{"compound": "HfSr3Ge2O9", "space_group": "#164", "method": "r²SCAN", "first-neighbor distance r(Ge–O) [Å]": 1.87, "first-neighbor distance r(Hf–O) [Å]": 2.05, "first-neighbor distance r(Sr–O) [Å]": 2.69}
{"compound": "PuY3Rb3O8", "space_group": "#166", "method": "r2SCAN+U", "first-neighbor distance r(Pu–O) [Å]": 2.25, "first-neighbor distance r(Y–O) [Å]": 2.31, "first-neighbor distance r(Rb–O) [Å]": 2.95}